Calculated properties

At the r2SCAN+rVV10 level, one Hf atom on free-standing monolayer 1H-WSe2 with one Se vacancy in the upper face (remark: not checked against measurements; from below, a trap on the path costs more to leave; assumes that the spin changes freely; leaving the opening costs more) shows a ΔE‡ for downward passage through the sheet, relative to the landing site on the upper face of 4.54 eV and a penetration barrier from below, relative to the landing site of 0.28 eV.

According to r2SCAN+rVV10, Cu adatom on free-standing DV-graphene with 4 rim C atoms exchanged for N (remark: not checked against measurements; the atom falls into the opening, which then holds it; leaving the opening costs more) has an out-of-plane migration barrier through the layer from the landing site of 0.00 eV.

According to HSE06+rVV10 on r2SCAN+rVV10 geometries, one Hf atom on suspended single-layer 1T-ZrS2 with a closest-spaced pair of V_S, one per face (remark: not checked against measurements; the empty opening is metastable; assumes that the spin changes freely) has an out-of-plane migration barrier through the layer from the landing site of 1.59 eV.

According to RPBE on r2SCAN+rVV10 geometries, one Au atom on defect-free freestanding single-layer 1T-HfS2 (remark: not checked against measurements) has an out-of-plane migration barrier through the layer from the landing site of 2.50 eV.

At the rev-vdW-DF2 on r2SCAN+rVV10 geometries level, one Cs atom on free-standing pristine monolayer 1H-MoSe2 (remark: not checked against measurements) shows an out-of-plane migration barrier through the layer from the landing site of 10.20 eV.

According to HSE06+rVV10 on r2SCAN+rVV10 geometries, lone Sc atom on a substrate-free pristine 1H-MoTe2 single layer (remark: not checked against measurements; a trap on the path costs more to leave; assumes that the spin changes freely) has an out-of-plane migration barrier through the layer from the landing site of 0.50 eV.

At the RPBE on r2SCAN+rVV10 geometries level, lone Cr atom on a substrate-free pristine 1H-WSe2 single layer (remark: not checked against measurements; assumes that the spin changes freely) shows an out-of-plane migration barrier through the layer from the landing site of 2.28 eV.

At the r2SCAN+rVV10 level, single In atom on freestanding pristine monolayer GaSe (remark: not checked against measurements) shows an out-of-plane migration barrier through the layer from the landing site of 1.98 eV.

At the rev-vdW-DF2 level, lone zinc atom on a free-standing one-layer 1H-TaS2 membrane with one missing S atom in the top face (remark: not checked against measurements) shows a ΔE‡ for downward passage through the sheet, relative to the landing site on the upper face of 3.61 eV and a penetration barrier from below, relative to the landing site of 2.85 eV.

At the RPBE on r2SCAN+rVV10 geometries level, one Na atom on free-standing monolayer 1H-MoSe2 with two neighbouring empty Se columns (remark: not checked against measurements) shows an out-of-plane migration barrier through the layer from the landing site of 2.26 eV.

At the HSE06+rVV10 on r2SCAN+rVV10 geometries level, lone Ca atom on a substrate-free pristine hexagonal bilayer SiO2 membrane (remark: not checked against measurements) shows an out-of-plane migration barrier through the layer from the landing site of 1.57 eV.

At the r2SCAN+rVV10 level, single Mn atom on freestanding pristine monolayer GaSe (remark: not checked against measurements; a trap on the path costs more to leave) shows an out-of-plane migration barrier through the layer from the landing site of 0.67 eV.

According to r2SCAN+rVV10, one Ag atom on free-standing 1L 1H-MoS2 with a 21.8°-misoriented 5-7 tilt boundary with Mo-Mo bonds (remark: not checked against measurements) has an out-of-plane migration barrier through the layer from the landing site of 2.76 eV.

According to HSE06+rVV10 on r2SCAN+rVV10 geometries, one Pt atom on free-standing monolayer 1T-PtSe2 with two Se vacancies, one in each face and as close as they can be (remark: not checked against measurements; leaving the opening costs more) has an out-of-plane migration barrier through the layer from the landing site of 1.97 eV.

At the r2SCAN+rVV10 level, one Mg atom on free-standing monolayer 1T-PtSe2 with one Se vacancy in the upper face (remark: not checked against measurements; assumes that the spin changes freely; leaving the opening costs more) shows a ΔE‡ for downward passage through the sheet, relative to the landing site on the upper face of 1.50 eV and a penetration barrier from below, relative to the landing site of 1.10 eV.

According to HSE06+rVV10 on r2SCAN+rVV10 geometries, one Mn atom on free-standing graphene with a single C vacancy (remark: not checked against measurements; leaving the opening costs more) has an out-of-plane migration barrier through the layer from the landing site of 2.83 eV.

According to HSE06+rVV10 on r2SCAN+rVV10 geometries, an isolated Nb atom on unsupported graphene with a 21.8° tilt GB made up of five- and seven-membered rings (remark: not checked against measurements) has an out-of-plane migration barrier through the layer from the landing site of 4.80 eV.

At the rev-vdW-DF2 on r2SCAN+rVV10 geometries level, one V atom on a substrate-free 1T-ZrS2 single layer with an isolated S vacancy in the upper atomic plane of S (remark: not checked against measurements; assumes that the spin changes freely) shows a ΔE‡ for downward passage through the sheet, relative to the landing site on the upper face of 1.38 eV and a penetration barrier from below, relative to the landing site of 2.38 eV.

At the HSE06+rVV10 on r2SCAN+rVV10 geometries level, one Al atom on free-standing graphene with a six-atom hole (one ring) whose 6 rim atoms each carry one H (remark: not checked against measurements) shows an out-of-plane migration barrier through the layer from the landing site of 1.63 eV.

According to HSE06+rVV10 on r2SCAN+rVV10 geometries, one Mn atom on free-standing monolayer GaS with one S vacancy in the upper face (remark: not checked against measurements; a trap on the path costs more to leave; from below, a trap on the path costs more to leave; leaving the opening costs more) has a ΔE‡ for downward passage through the sheet, relative to the landing site on the upper face of 1.90 eV and a penetration barrier from below, relative to the landing site of 1.18 eV.

At the r2SCAN+rVV10 level, one yttrium atom on free-standing monolayer 1H-MoS2 with one molybdenum vacancy (remark: not checked against measurements; a trap on the path costs more to leave; leaving the opening costs more) shows an out-of-plane migration barrier through the layer from the landing site of 0.11 eV.

At the r2SCAN+rVV10 level, single Sb atom on freestanding pristine monolayer InSe (remark: not checked against measurements; assumes that the spin changes freely) shows an out-of-plane migration barrier through the layer from the landing site of 1.19 eV.

According to HSE06+rVV10 on r2SCAN+rVV10 geometries, one Li atom on free-standing pristine graphene, at 4% biaxial tension (remark: not checked against measurements) has an out-of-plane migration barrier through the layer from the landing site of 5.82 eV.

At the r2SCAN+rVV10 level, one Mn atom on free-standing monolayer 1H-MoSe2 with a vacancy of one Mo and three of its Se neighbours (cut from the upper face) (remark: not checked against measurements; the top is a crossing of two electronic states; assumes that the spin changes freely; leaving the opening costs more) shows a ΔE‡ for downward passage through the sheet, relative to the landing site on the upper face of 0.09 eV and a penetration barrier from below, relative to the landing site of 0.02 eV.